DFT-r2SCAN gives interstitial F in Cu2O (Pn-3m) a Bader charge on F for defect charge state q = -1 of -0.81 e.

DFT-r2SCAN gives F at the P position in zinc-blende GaP (F-43m) a Bader charge on F for defect charge state q = +2 of -0.80 e and a Bader charge on F for defect charge state q = 0 of -0.83 e.

DFT-r2SCAN gives F at the O position in ordered PbZr0.5Ti0.5O3 (R3m) (Wyckoff position 9b, coordinated by 1 Ti and 1 Zr at 2.05 Å on average) a Bader charge on F for defect charge state q = +1 of -0.83 e.

DFT-r2SCAN gives interstitial F in rhombohedral BaTiO3 a Bader charge on F for defect charge state q = +1 of -0.81 e and a Bader charge on F for defect charge state q = -1 of -0.78 e.

DFT-HSE06 gives interstitial fluorine in a stack of amorphous HfO2 sandwiched between Ru(0001) electrodes (electrode side of interface 1, 2.7 Å from the interface, 10.5×10¹³ /cm²) (remark: one site in one model; run without spin) a net Bader charge of the F atom of -0.76 e.

DFT-r2SCAN gives F on O's site in ZrO2 (P42/nmc) a Bader charge on F for defect charge state q = +1 of -0.82 e and a Bader charge on F for defect charge state q = -1 of -0.81 e.

DFT-PBEsol predicts that F replacing N in the TiN(001) / a-HfO2 / TiN(001) stack with 5.2 O atoms per nm² in excess (outermost electrode layer at interface 1, site coordinated by 1 Hf + 5 Ti, 8.6×10¹³ cm⁻²) (remark: one site in one model; includes another atom's leaving its site) has a net Bader charge of the F atom of -0.81 e.

r2SCAN+rVV10 gives F on Te's site in rhombohedral Bi2Te3 (R-3m) (on the 3a site with 6 Bi neighbours at a mean 3.27 Å) a Bader charge on F for defect charge state q = +1 of -0.81 e and a Bader charge on F for defect charge state q = -1 of -0.82 e.

r2SCAN+rVV10 predicts that interstitial F in α-GeTe (R3m) has a Bader charge on F for defect charge state q = +1 of -0.79 e and a Bader charge on F for defect charge state q = -1 of -0.83 e.

r2SCAN+rVV10 predicts that F on O's site in α-SnO (P4/nmm) has a Bader charge on F for defect charge state q = +1 of -0.83 e.

DFT-r2SCAN predicts that F at the O position in ZrSiO4 (I4_1/amd) has a Bader charge on F for defect charge state q = +1 of -0.88 e and a Bader charge on F for defect charge state q = -1 of -0.77 e.

DFT-r2SCAN predicts that interstitial F in ordered Hf0.5Zr0.5O2 (Cmmm) (remark: the guest may have taken a host atom's site) has a Bader charge on F for defect charge state q = +1 of -0.82 e.